chalcopyrite magnesium germanium phosphide, neutral Vac_{Mg}, 32-atom cell, from the pure elements / r2SCAN+D3(BJ) (remark: doubtful: it includes the strain energy of another functional's geometry) / E_form 4.38 eV
TiP₂S₆ (Fdd2, no. 43), neutral Vac_{S} (site 2 of 3), 36-atom cell, from the pure elements / DFT (r2SCAN) / E_form 1.54 eV
HfZr₅N₆ (P6̄m2, no. 187), neutral Vac_{Zr} (site 1 of 3), 36-atom cell, from the pure elements / DFT (PBE) / E_form 3.92 eV
ordered In₀.₄Al₀.₆As₀.₄Sb₀.₆ (Cm, no. 8), neutral Al_{In} (next to 1 As and 3 Sb), 30-atom cell, from the pure elements / DFT (PBEsol) / E_form -0.22 eV
ordered GeS₀.₅Te₀.₅ (Pm, no. 6), neutral Ge_{S}, 32-atom cell, from the pure elements / DFT (PBE) (remark: doubtful: it includes the strain energy of another functional's geometry) / E_form 1.29 eV
Cu (Fm-3m), neutral Cu interstitial, 27-atom cell, from the pure elements / MEAM (force field) / E_form 4.61 eV
Ag2In3 (P-3m1), neutral In vacancy (11-fold site), 30-atom cell, In-rich / SevenNet-l3i5 (machine-learned potential) / E_form 0.39 eV
TiSSe (P3m1), neutral Ti vacancy, 27-atom cell, from the pure elements / PBE+D3(BJ) / E_form 6.01 eV
ordered PtSi₀.₂₅Ge₀.₇₅ (Pm, no. 6), neutral Vac_{Pt} (site 3 of 4), 32-atom cell, from the pure elements / PET-OMAD-S (machine-learned potential) / E_form 1.61 eV
Ti₄InC₂Sb (P6̄m2, no. 187), neutral Ti_{Sb}, 32-atom cell, from the pure elements / SevenNet-0 (machine-learned potential) / E_form 0.46 eV
ordered Al₀.₅InGa₀.₅O₃ (P6̄m2, no. 187), neutral Al_{Ga}, 40-atom cell, from the pure elements / DFT (PBE) / E_form -2.77 eV
ordered In₀.₅Ga₀.₅As₀.₅Sb₀.₅ (Pmm2, no. 25), neutral As_{Sb}, 32-atom cell, from the pure elements / DFT (PBEsol) / E_form -0.34 eV
ordered Mg₂Si₀.₅Ge₀.₅ (P4/mmm, no. 123), neutral Vac_{Ge}, 24-atom cell, from the pure elements / SevenNet-0 (machine-learned potential) / E_form 1.99 eV
Ti₅SiN₈ (I4̄, no. 82), neutral Vac_{Ti} (site 1 of 2), 28-atom cell, from the pure elements / revPBE (remark: doubtful: it includes the strain energy of another functional's geometry) / E_form 10.21 eV
TeSe₅ (P1, no. 1), neutral Vac_{Se} (site 5 of 5), 30-atom cell, Te-rich / DFT (PBEsol) / E_form 1.04 eV
TaNb₂C₃ (P2/m, no. 10), neutral Vac_{Nb} (site 3 of 3), 24-atom cell, from the pure elements / DFT (PBEsol) / E_form 5.05 eV